1. a-Si<sub>3</sub>N<sub>4</sub> with 4.3 NH<sub>2</sub>/nm² and 4.3 NH/nm², reaction [C2H3O2]* + MoOF4 → F* + [C2H3O2]MoOF3 at a full inhibitor layer of acetic acid (bound by AcOH + NH2* → C2H3O2* + NH3; 4.3 per nm²), less one molecule per cell,, surface cell area 1.16 nm²: optB88-vdW//r²SCAN+rVV10 (remark: not checked against measurements; from a constrained structure, not a true saddle; its edge-sharing tetrahedra may be unusually reactive; one patch of a glass that a learned potential made; the slab has a lower form) saddle-point energy relative to the isolated reactants 0.50 eV, activation barrier from the adsorbed state 1.75 eV
2. monoclinic (P21/c) Hf0.5Zr0.5O2 with Be on 3.12% of the cation sites and compensating vacancies on 1.56% of the O sites, clamped to the polar phase's (111) plane at -2% biaxial strain, in its own lowest orientation, one quasi-random Zr16Hf15BeO63 cell: r²SCAN+rVV10 (remark: the monoclinic phase is strongly distorted) effective CN of O 3.1, mean O bond length 2.095 Å
3. GaN(0001), with OH on three in four of the top Ga atoms and H2O on the rest, etch step *Ga + *OH + HF(g) + H2O(g) → *Ga-F + H2O(g) + H2O(g) (HF turning OH into H2O, with H2O as the proton's relay), 1.05 nm² cell: RPBE//r²SCAN+rVV10 (remark: not checked against measurements; a barrierless path may exist; a lower path may exist; the polar slab has an unscreened field; the surface is metastable, as it has a lower form) ΔE<sub>TS</sub> (relative to the separated reactants) -0.08 eV, E<sub>a</sub>,rev (from an intermediate) 0.51 eV
4. the gas-phase dissociative ionization e⁻ + GeMe3(iPr) → GeMe2(iPr) + CH3⁺ + 2 e⁻: PBE0-D3(BJ)//ωB97X-D3(BJ) (remark: not checked against measurements) 0 K thermochemical threshold energy 13.33 eV
5. gas-phase reaction MoO2Br2 + SiH4 → MoO2HBr + SiH3Br: CCSD(T)//PBE0-D3(BJ) (remark: not checked against measurements) one-step barrier height in enthalpy at 298 K with respect to the free reactants 108.3 kJ/mol
6. gas-phase reaction CH3CCN(CH3)CH3 → CH3N(CH3)CCCH2 + H: a collision-limit estimate on ωB97M(2)//PBE0-D3(BJ) with Lindemann falloff (remark: not checked against measurements) log10 of an upper bound on the rate constant in s⁻¹ at 300 °C, in 100 Pa of N<sub>2</sub> -16.8
7. amorphous Ga-Zn oxide (Ga:Zn = 5:1), Ga atom (bonded to 4 O at 1.82 to 1.88 Å) (the lower in coupling of 2 such), defect-free, quenched sample 1: LAK on r²SCAN geometries (remark: such values missed their lab check; a learned potential made the glass) C_Q(⁷¹Ga) 11.4 MHz
8. monoclinic Ga<sub>2</sub>O<sub>3</sub>, defect pair of a vacant oxygen site and interstitial hydrogen, O sublattice position coordinated by 3 Ga atoms, mean separation 1.91 Å, total spin magnetization 1 μB (charge state +2), 0 μB (charge state +1), metastable state of the +2 defect: HISS (remark: one charge is never the lowest (negative U); the pair isn't bound at some charges; from an extrapolated curve; such values missed their lab check) Franck–Condon relaxation energy in charge state +2 after a vertical transition from charge state +1 1.29 eV, Huang-Rhys parameter for charge state +2, from the relaxed geometry of charge state +1 35
9. the gas-phase dissociation CFI → CF + I: r²SCAN-D4//ωB97X-D3(BJ) (remark: not checked against measurements) bond strength (BDE, 0 K) 2.10 eV
10. low-density a-InGaZnO<sub>4</sub> (5.24 g/cm³) with interstitial H, sample-averaged, Fermi level at the conduction band minimum (n-type limit), ½H<sub>2</sub> reference: DFT (r2SCAN) (remark: a learned potential made the glass; not checked against measurements) E<sub>f</sub> at the most stable site (q = +1) -1.14 eV, energy of formation at the most favourable site (charge -1, only the hydride included at -1) 0.54 eV
11. Si(100)-(2×1):H with H–Si–Si–H dimers, surface Si atom (bonded to H and 2 Si, and to Ru of the adsorbate; 0.4 Å above the adsorbate-free surface's top heavy atom) beside the adsorbed product of the step Si-H* + RuCp2 → Si-Ru(C5H5)* + CpH, areal coverage of 0.85 per square nanometer: r²SCAN ΔSCF on r²SCAN+rVV10 geometries (remark: its lab check passed, but had no case like this; the product may have lower forms) Si 2p3/2 XPS binding energy referred to the vacuum level of the surface before adsorption and calibrated to a single measured peak 104.00 eV, E<sub>B</sub>(Si 2p3/2) − E<sub>B</sub>(substrate Si 2p3/2) 0.15 eV, Si 2p3/2 initial-state shift vs. the substrate line 0.01 eV, screening component of the substrate-referenced silicon 2p3/2 binding-energy shift 0.14 eV
12. α-quartz SiO<sub>2</sub>, defect pair of magnesium on the silicon site and a vacant oxygen site, charge -1, spin 1/2, about C1 symmetry, nucleus: Si with 3 O at 1.61 to 1.62 Å, with the most spin: PBEsol on HSE06 geometries spin density integrated over the atom's Voronoi cell 0.622 electrons
13. added Ru atom in a-Ni<sub>55</sub>W<sub>45</sub>, largest-void insertion with ionic relaxation, mean of the per-site values: DFT (r2SCAN) (remark: a learned potential made the glass) Bader effective charge of Ru at its stable site, positive for electron loss -0.47 e, Bader volume of Ru at rest 15.6 Å3, m_Ru at the local minimum 0.0 Bohr magnetons, relaxed NN distance around Ru 2.49 Å
14. substitutional fluorine impurity (F_O) in an amorphous oxide of In and Zn in the atomic ratio 1:1, n-type limit (E<sub>F</sub> at the CBM), chemical potentials set by ½F<sub>2</sub> and ½O<sub>2</sub>, original first shell of the O site: Zn at 1.96 Å, In at 2.02 and 2.14 Å: DD-PBE0 (remark: a learned potential made the glass; not checked against measurements; one site in one model) energy required to form the defect in charge state +1 -1.16 eV, energy required to form the defect in charge state -1 0.20 eV
15. a-InGaZnO (In:Ga:Zn = 1:1:2), O atom (bonded to 1 Ga and 3 Zn at 1.90 to 2.03 Å), melt-quench model no. 3, without defects: r²SCAN with semicore states (remark: such values missed their lab check; a learned potential made the glass) C_Q(¹⁷O) -1.16 MHz
16. gas-phase reaction GeCl<sub>4</sub> + N<sub>2</sub>H<sub>4</sub> → GeCl<sub>3</sub>NHNH<sub>2</sub> + HCl: transition-state theory with Eckart tunneling on ωB97M-V//ωB97X-D3(BJ) (remark: this method missed its lab check on rates) log₁₀ of the rate coefficient in cm³ molecule⁻¹ s⁻¹ at 100 °C in the high-pressure limit -21.3, log₁₀ of the rate coefficient in cm³ molecule⁻¹ s⁻¹ at 200 °C in the high-pressure limit -19.8, log₁₀ of the rate coefficient in cm³ molecule⁻¹ s⁻¹ at 300 °C in the high-pressure limit -18.8, log₁₀ of the rate coefficient in cm³ molecule⁻¹ s⁻¹ at 400 °C in the high-pressure limit -18.0
17. InMe3 adsorbed on Si0.5Ge0.5(100)-(2×1), with one H on each dimer atom, coverage 0.82 per nm², reacted: split into InCH3 (on Ge) and 2 × CH3 (on Si), 2 In-C bonds opened: HSE06-D3//r²SCAN+rVV10 (remark: not checked against measurements; one random arrangement of the alloy; other products may be lower) reactive adsorption energy from the gas (negative if exothermic) -1.06 eV
18. ion-pair process e⁻ + W(CO)<sub>5</sub>(NH<sub>3</sub>) → [W(CO)<sub>4</sub>(NH<sub>3</sub>)]⁻ + [CO]⁺ + e⁻ (gas phase): B2GP-PLYP-D3(BJ)//ωB97X-D3(BJ) (remark: not checked against measurements) 0 K thermochemical threshold energy 14.67 eV
19. Si4O5N2 on Si(001), Si dangling bond (backed by three Si, a model of the Pb1 centre) near the interface, 1.0 Å into the Si from interface 2, total charge 0, reaction: Si• + NH3 → Si-NH2 + H: DFT (r2SCAN) (remark: one path at one site in one model; the bonds that change differ from those named; the released atom ends up bonded, not free; more than one step, with one saddle converged; only H's modes are counted; not checked against measurements) ZPE(TS) − ZPE(initial state), H isotope -0.198 eV, zero-point energy of the transition state minus that of the reactant state, with deuterium -0.140 eV, ΔZPE‡_rev (H) -0.089 eV, ΔZPE‡_rev (D) -0.063 eV, zero-point energy of the products minus that of the reactants, with hydrogen -0.109 eV, reaction ZPE change, products minus reactants, with D -0.077 eV
20. two-atom system of uncharged Ne and Pd in free space, lowest of the calculated electronic states: scalar-relativistic r²SCAN E(next) − E(lowest) for the electron configurations found at R = 2.4 Å 0.80 eV, E(next) − E(lowest) for the electron configurations found at R = 2.6 Å 0.78 eV
21. gaseous MoO2Cl2(NMe3), name: dichlorodioxo(trimethylamine)molybdenum: binary-encounter-Bethe (BEB) theory on Hartree-Fock orbitals with an ωB97M-V threshold (remark: not checked against measurements; Hartree-Fock's electronic state may differ from DFT's) total electron ionization cross section at 12 eV 0.184 Å², total electron ionization cross section at 15 eV 1.56 Å², total electron ionization cross section at 20 eV 5.98 Å², total electron ionization cross section at 30 eV 13.1 Å², total electron ionization cross section at 50 eV 19.6 Å², total electron ionization cross section at 70 eV 21.4 Å²
22. N<sub>2</sub>* on Co/Si-terminated CoSi(100) precovered with 9.4 SiCl/nm², supercell area of 1.17 nm²: optB88-vdW//rev-vdW-DF2 (remark: the same calculation in rev-vdW-DF2 missed its lab check on clean surfaces; it binds differently on the clean surface) shift in adsorption energy vs. the clean surface (positive if weaker) 0.84 eV
23. isolated Ru adatom at the A step of stepped Ru(0001), the step having a square microfacet and Sn in every third edge site: RPBE (remark: the same calculation in r2SCAN+rVV10 missed its lab check on metal adatoms; the adatom is metastable, as it's lower once it enters or rearranges the surface; functionals disagree on its spin; the added element's arrangement is assumed) E<sub>ads</sub>(step foot) relative to the gas-phase atom (negative = exothermic) -5.668 eV
24. aqueous AlF<sub>2</sub>(H<sub>2</sub>O)-OAl(OH)<sub>2</sub>(H<sub>2</sub>O) + HF<sub>2</sub>⁻ reaction (Al–O cleavage, Al<sub>2</sub>O<sub>3</sub> cluster model), 3 added explicit waters, c(etchant) = 1 mol/L, via initial addition of the new group to the metal: ωB97M-V/SMD//B3LYP-D4 (remark: this method missed its lab check; the change with temperature is unreliable; the metal has fewer neighbors than in many solids, so may react far more easily than its film; the metal may hold too few waters; ωB97M-V's barriers on metals are below measured ones; forms with a further bridge, which can be much lower, were left out) ΔG‡ at 80 °C (maximum rise in G from the reactants or any prior minimum) 29.9 kJ/mol, log10 of the per-bond transition state theory rate in s⁻¹ at 80 °C in 1 M etchant 8.4